| Formula | Space group | System | Functional | Remark | Computed Eg [eV] | expt. |
|---|---|---|---|---|---|---|
| tetragonal iron nickel magnesium nitride (FeNi2MgN) | P4/mmm | - | LAK | - | 0.00 | - |
| trigonal tin cadmium telluride (SnCdTe2) | P3m1 | - | HSE06 | - | 0.45 | - |
| orthorhombic antimony selenide | - | - | HSE06+D3(BJ) | - | 1.36 | band gap 1.2 eV (orthorhombic, 0 K, approximate) |
| orthorhombic magnesium zinc oxide (Mg3ZnO4) | Cmmm | +2% equibiaxial strain in (001) | GW (G0W0@HSE06) | - | 6.08 | - |
| Ag3Zn2 | C2/m | - | LDA | - | 0.00 | - |
| monoclinic HgAg2GeS2Te2 | C2 | - | optB86b-vdW | doubtful: the gap is so narrow that the bands may be crossed or inverted | 0.09 | - |
| wurtzite beryllium sulfide | - | +2% equibiaxial strain in (0001) | r2SCAN | - | 4.33 | unstrained BeS (F-43m): band gap 5.5 eV |
| tetragonal intermetallic NiRhCo8 | P4/m | - | BLYP | - | 0.00 | - |
| tetragonal copper silver bromide (CuAgBr2) | P-4m2 | - | HSE06 | - | 2.03 | - |
| rhombohedral intermetallic TiMo6 | R-3m | - | GAM | - | 0.00 | - |
| tetragonal intermetallic MgPdZn2 | P4/mmm | - | HISS | - | 0.00 | - |
| cubic barium scandium ruthenium oxide (Ba2ScRuO6) | Fm-3m | - | r2SCAN | not the ground state | 0.65 | - |
| monoclinic B2BrI5 | Pm | P = 2 GPa | HSE06+D3 | - | 3.38 | - |
| 2H-CuAlO2 | P63/mmc | +1% biaxial strain in the (11-20) plane | HSE06 | - | 3.37 | - |
| NaAg3SiSe4 | P-43m | on the lattice of NaAg3TiSe4 | GW (G0W0@HSE06) | - | 1.82 | - |
| cubic intermetallic RuSn | P2_13 | - | HSE06 | - | 0.42 | - |